Computed values

crystal	symmetry	method	V/N [Å3/atom]
Zn<sub>4</sub>MoTa	F-43m	r²SCAN	14.1
CuKRbF<sub>4</sub>	Cmcm	r²SCAN	16.0
C<sub>20</sub>H<sub>24</sub>BrNO<sub>3</sub>	P1	r²SCAN+rVV10	9.2
Ca2Ir3PdGa4	P-4m2	r²SCAN	18.2
Pd<sub>8</sub>Ni<sub>2</sub>Mn	C2/m	r²SCAN	14.3
PaScNa<sub>2</sub>S<sub>4</sub>	P2/m	r²SCAN	21.6
Sr<sub>3</sub>PbC<sub>4</sub>O<sub>12</sub>	R32	r²SCAN	14.8
MnCu<sub>3</sub>Se<sub>4</sub>	I-42m	r²SCAN	21.0